First-principles data

HfZrH4 [#12] | PBE | density of states within about 0.4 eV of the Fermi level: 0.225 states/eV per atom